{"formula": "Ti3Te2", "sg": "I4/mmm", "xc": "r2SCAN+D4", "B0 [GPa]": 45}
{"formula": "CuPS", "sg": "Pnma", "xc": "Boltzmann equation in r2SCAN", "proportion of κL due to wave-like phonon tunnelling at 300 K (Boltzmann equation, r2SCAN) [%]": 1.50, "average phonon broadening relative to mode frequency at 300 K from the BTE with the r2SCAN functional [%]": 1.86}
{"formula": "Ni4Zn3Ge", "sg": "I4/mmm", "case": "(114) surface, no spin", "xc": "DFT (r2SCAN)", "E_vac − EF [eV]": 4.85}
{"formula": "ZrSb", "sg": "Cmcm", "xc": "vdW-DF-cx", "theoretical density [g/cm3]": 7.68, "energy relative to the most stable decomposition products [meV/atom]": 18, "electronic DOS g(EF) [per eV per atom]": 0.68}
{"formula": "HoSc4Mg5", "sg": "P4/mmm", "case": "(1 0 0) slab", "xc": "DFT (r2SCAN)", "surface formation energy [J/m²]": 1.11}
{"formula": "La4Ir2I3", "sg": "P-3m1", "xc": "DFT (r2SCAN)", "electron-phonon resistivity at 300 K [uOhm cm]": 156.9}
{"formula": "BaLaCuSe3", "sg": "Pnma", "xc": "r2SCAN+rVV10", "theoretical density [g/cm3]": 5.79, "energy relative to the most stable decomposition products [meV/atom]": -43, "cohesive energy [eV/atom]": 4.99}
{"formula": "GdTiSbO6", "sg": "P312", "case": "temperature: 300", "xc": "Boltzmann equation in the hybrid HSE06", "average phonon linewidth-to-frequency ratio at 300 K from the Boltzmann transport equation with HSE06 [%]": 1.72, "relative coherence contribution to the lattice thermal conductivity at 300 K (BTE, HSE06) [%]": 3.33}